formula & symmetry & functional & result & experiment \\
\hline
orthorhombic perovskite KNbO$_3$ & - & r2SCAN+rVV10 & density 4.65 g/cm³; cohesive energy 6.08 eV/atom & density = 4.617 g/cm³ (orthorhombic) \\
TiWRu$_2$P$_2$ & P2$_1$/m & r2SCAN meta-GGA & density 10.13 g/cm³; cohesive energy 6.08 eV/atom; states at Fermi level 0.453 per eV per atom & - \\
Cs2PdP2 & Cmcm & r2SCAN+rVV10 & density 4.63 g/cm³; energy above competing phases -95 meV/atom; cohesive energy 3.29 eV/atom & - \\
ZrOsGe & Pnma & r2SCAN meta-GGA & density 11.63 g/cm³; energy above competing phases 41 meV/atom; cohesive energy 6.56 eV/atom; states at Fermi level 0.07 per eV per atom & - \\